DFT results

PBEsol on r2SCAN+rVV10 geometries run on freestanding HfO2 membrane with (101) faces and 8 cation layers, derived from the polar oIII polymorph (Pca2_1), polar c axis, coverage of 3 HF per 36 Å² on each face (remark: not checked against measurements) finished: energy of the crystal that it was cut from relative to the bulk monoclinic (P21/c) phase = 60.0 meV per cation
r2SCAN on r2SCAN+rVV10 geometries run on antipolar o-Hf0.5Zr0.5O2 (011) film (Pbca, freestanding, 3 cation layers thick), orientation given in the axes of a 10.0 × 5.2 × 5.1 Å cell, Hf planes alternating with Zr planes, both faces clean (remark: not checked against measurements) finished: energy of the crystal that it was cut from relative to the bulk monoclinic (P21/c) phase = 40.9 meV per cation
one-shot HSE06 on r2SCAN+rVV10 orbitals and geometries run on freestanding ZrO2 membrane with (101) faces and 8 cation layers, derived from the polar oIII polymorph (Pca2_1), bulk polarization along c, both surfaces with 1 HCl adsorbed apiece per 37 Å² cell, surface polarity assigned as cleaved (remark: not checked against measurements) finished: energy of the crystal that it was cut from relative to the bulk monoclinic (P21/c) phase = 62.4 meV per cation